DFT results

amorphous Ga-Zn-O with Ga:Zn = 2:1, O atom (bonded to 2 Ga and 1 Zn; 2.19 Å from the defect) at an O vacancy with one H 3.0 Å away (charge -1; as H on metal; the missing O was bonded to 2 Ga and 2 Zn; the metals nearest to the vacant site are Ga at 1.1 Å, Ga at 1.7 Å, Zn at 2.5 Å, Ga at 3.2 Å and Zn at 3.4 Å); LAK on r²SCAN geometries (remark: such values missed their lab check; a learned potential made the glass; metals trap two of the electrons; includes a lasting rearrangement of the glass); quadrupole coupling C_Q of ¹⁷O: 4.69 MHz